First-principles data

Formula & Functional & Remark & Result \\
\hline
Ta(110) on MgAl2O4(001) (spinel structure) & r2SCAN+rVV10 with HSE06 band edges & - & n-type Schottky barrier 2.93 eV \\
LaSe(100) [Fm-3m]/RbLuSe2(0001) [R-3m] & r2SCAN+rVV10 with HSE06 band edges & this method failed a lab check: a barrier's change between two metals on one substrate & n-type Schottky barrier 2.58 eV; p-type Schottky barrier 0.08 eV \\